DFT results

- C3Hf5N3Nb (space group P3m1), under biaxial strain of +1% in the (0001) plane: PW91+SOC DOS within ~0.4 eV of EF 0.264 states/eV per atom
- ReO3 (space group P6322): r²SCAN DOS within ~0.4 eV of EF 0.256 states/eV per atom, total-energy difference E − E_Pm-3m 72.28 meV per atom